DFT results

- cobalt palladium chloride (CoPd<sub>5</sub>Cl<sub>2</sub>), sheet: DFT (PBEsol) mean nearest-neighbour distance 2.568 angstrom, geometric thickness (center to center of the outermost atoms) 7.003 angstrom, cell length a 3.840 angstrom, avg. NN distance at the Cl site (4 neighbors) 2.537 angstrom